Fe5B2 [Cmmm] by DFT-r2SCAN → volume 9.7 Å³ per atom